At the r2SCAN meta-GGA level, the (10-11) surface of Ag4Al (R-3m) (5.0 Å film) shows a surface formation energy of 1.0 J/m^2. According to MACE-MPA-0 (machine-learned potential), Ge2SnSiO8 (P1) has a bulk modulus K of 18 GPa. At the HSE06@PBE level, the (100) surface of ZrO2 (Pca21) (5.3 Å film) (remark: doubtful: the cells may differ in a second way, such as a distortion that only some of them made, so their differences needn't come from the stated change) shows a computed band gap Eg of 5.7 eV. When bulk ZrO2 (phase not stated) is measured, the band gap is 5.7 eV (approximate). At the MACE-MPA-0 (machine-learned potential) level, NbMnGe (P6̄2m, #189) shows a formation enthalpy of -0.4 eV/atom.